DFT results

[HSE06] BaPdZnAl (R3m), (11-20) surface, 6.5 Å film (remark: doubtful: it includes the strain energy of another functional's geometry): specific surface energy = 0.7 J/m^2
[LDA] ZrTeHI (R3m), ultrathin sheet, 4 layers (remark: doubtful): WF = 3.1 eV
[PET-MAD-S 1.6 (machine-learned potential)] Ga6NP3As2 (Pm): bulk modulus B = 81 GPa
[r2SCAN] Z-phase CrNbN: unit cell dimension a = 3.008 Å, unit cell dimension c = 7.365 Å [observed: a = 3.037, c = 7.391 Å (Z-phase)]
[PBEsol+D3(BJ)] Al3InBAs5 (R3m), Pb_In center, 1 in 4 (remark: doubtful: the moment doesn't fit the electron count, so bands are partly filled on this k-mesh): total magnetization of the cell = 0.555 μ_B, maximum local spin moment = 0.120 μ_B
[r2SCAN+D3(BJ)] Hf3SnSe8 (P2/m), neutral Sn-on-Se antisite (site 2 of 3), 24-atom cell: mean outward relaxation of the nearest neighbours around the defect = 0.182 Å, maximum host-atom displacement = 0.488 Å
[HSEsol] Ca2MnI6 (calcium manganese iodide), ultrathin sheet: ionization potential (IP) = 7.1 eV
[HSE03] Ba2ThAg2Se5 (C2/m), (100) surface, 19.0 Å film: calculated lowest direct band-gap energy E_dir = 1.545 eV
[HISS+SOC] PtPb2 (I4/mcm), (100) surface, 10.5 Å film: calculated band gap = 0.0 eV
[MACE-MPA-0 (machine-learned potential)] LiRhS2 (lithium rhodium sulfide) (P-3m1), (10-10) face, 12.4 Å film: specific surface energy = 0.8 J/m^2
[HSE06] ordered Na0.75Li0.25I (Cmmm): unit cell dimension a = 9.029 Å, b-axis length = 12.74 Å, unit cell dimension c = 4.498 Å
[r2SCAN] Y4PtAu3 intermetallic (Pmm2), Zn_Au center (site 1 of 3), 1 in 12: ΔE_sub = 1.2 eV
[r2SCAN+D4] Zn6HgS5Se2 (Cm), N_S center (site 1 of 5), 1 in 15 (remark: doubtful): total magnetization of the cell = 0.234 μ_B, maximum local spin moment = 0.054 μ_B
[PET-OMat-S (machine-learned potential)] Sc3NiPtCu3 (P-62c): cell volume per atom = 17 A^3/atom
[PBEsol] KLi2Sb, (010) film, about 14 Å thick (on the ordered crystal's own axes), with In for the outermost Li: ionization potential (IP) = 4.0 eV
[PBEsol] Sc5Ir3 intermetallic (P-1), Hf_Sc center (site 2 of 3), 1 in 20: DOS within ~0.4 eV of EF = 0.778 states/eV per atom